Simulation summary

At the HSE06 hybrid DFT level, Zr5K4O12 in P-3m1 shows a calculated band gap of 4.6 eV.